DFT results

## amorphous HfO2 with 6.7 OH per nm², tricarbonyl(trimethylenemethane)ruthenium adsorbed on a full inhibitor layer of butanethiol (bound by BuSH + OH* → C4H9S* + H2O; 3.3 per nm²), less one molecule per cell,, 1.19 nm² cell
transition-state theory on r²SCAN+rVV10 results
remark: not checked against measurements; one patch of a glass that a learned potential made; with estimated vibrations
log10 of the prefactor of molecular desorption in s⁻¹ at 250 °C: 17.6